Computed values

We ran r2SCAN meta-GGA on defect complex of Sn_In and H near the interface of amorphous HfO2 on amorphous In2O3 (at a depth of 3.0 Å in amorphous In2O3 from interface 1) (remark: one site in one model; a metastable level in HSE06; the glass itself may hold the carrier; includes a wider rearrangement of the stack; the same calculation in HSE06 missed its lab check) and found that its (+4/+3) charge transition level above the VBM of amorphous In2O3 is 1.07 eV.